DFT results

## AlTi4N3 in P63/mmc
MS2 results
cell length a: 2.976 Å
c: 23.344 Å
observed: a = 2.988, c = 23.372 Å (413 MAX phase)

## CoCr2O4 spinel
r2SCAN meta-GGA results
cohesion energy: 5.42 eV atom⁻¹